DFT results

Formula  Symmetry  Case  Method  Remark  Electron work function [eV]
TaNiAl2  P4/mmm  (110) surface, 8.0 Å film  r²SCAN  -  4.4
Sc3SiSe2  C2/c  (010)-oriented surface, 11.4 Å thick film  r2SCAN+SOC  -  3.7
BaLaTe2  R-3m  (10-10)-oriented surface, 6.7 Å thick film  HSE06  -  2.9
Fe2Co3  R-3m  (0001) surface, 12.1 Å film  PBEsol  -  4.4
CoV  P63/mmc  (10-10)-oriented surface, 4.1 Å thick film  r²SCAN  doubtful  4.5
Y3Se2  R-3c  (10-11)-oriented surface, 14.2 Å thick film  HSE06  -  3.0
ordered Zr0.5Ti0.5As  P-3m1  (11-20)-oriented surface, 9.2 Å thick film  PBEsol  -  4.1
Ti6TaIn5  Cmmm  (010)-oriented surface, 6.6 Å thick film  r²SCAN  -  4.4